Calculated properties

MgTiIrGa (space group F-43m), at 300 kelvin | DFT-r2SCAN | lattice thermal conductivity (kL) 3.5 W/(m·K) | isotopically pure lattice thermal conductivity 3.5 W/(m·K) | κ_lat (grain size 100 nm) 2.9 W/(m·K) | lattice thermal diffusivity (D_lat) 1.4 mm²/s | isochoric heat capacity Cv 2.49 MJ/(m³ K) | specific-heat-weighted anharmonic phonon linewidth in percent of frequency 2.6
GeAsSe (space group C2/m), at 300 kelvin | r²SCAN+rVV10 | κph ∥ a 1.5 W/(m·K) | κL,b 16 W/(m·K) | κL along c 5.2 W/(m·K)
La3MnAlSe7 (space group P63), at 600 kelvin | r²SCAN+rVV10 | lattice thermal conductivity (kL) 0.73 W/(m·K) | isotopically pure lattice thermal conductivity 0.73 W/(m·K) | κ_lat (grain size 100 nm) 0.64 W/(m·K) | lattice thermal diffusivity (D_lat) 0.46 mm²/s | isochoric heat capacity Cv 1.60 MJ/(m³ K) | specific-heat-weighted anharmonic phonon linewidth in percent of frequency 4.7
YMoO3 (space group Pnma), at 300 kelvin | r²SCAN+U | κph ∥ a 2.1 W/(m·K) | κL,b 2.0 W/(m·K) | κL along c 1.7 W/(m·K)
Ga2SeS (space group P-3m1), at 600 kelvin | r²SCAN+rVV10 | κph ∥ a 12 W/(m·K) | κL,b 12 W/(m·K) | κL along c 0.89 W/(m·K)
CaNiP2O7 (space group P-1), at 300 kelvin | r²SCAN+U | κph ∥ a 3.0 W/(m·K) | κL,b 4.1 W/(m·K) | κL along c 3.2 W/(m·K)
BiAsSe (space group Pnma), at 600 kelvin | r²SCAN+rVV10 | κph ∥ a 0.79 W/(m·K) | κL,b 2.1 W/(m·K) | κL along c 0.60 W/(m·K)
Zn5SeS4 (space group P3m1), at 300 kelvin | DFT-r2SCAN | lattice thermal conductivity (kL) 19 W/(m·K) | isotopically pure lattice thermal conductivity 20 W/(m·K) | κ_lat (grain size 100 nm) 6.4 W/(m·K) | lattice thermal diffusivity (D_lat) 10 mm²/s | isochoric heat capacity Cv 1.87 MJ/(m³ K) | specific-heat-weighted anharmonic phonon linewidth in percent of frequency 1.8